Simulation summary

* Ga2MoO4(SeO3)2 in Pnma: r2SCAN meta-GGA 4p-projected electron count per Se site in the occupied bands 2.1, centroid of the occupied Se 4p PDOS (E_VBM = 0) -4.64 eV, 2p-projected electron count per O site in the occupied bands 4.8, centroid of the occupied O 2p PDOS (E_VBM = 0) -2.47 eV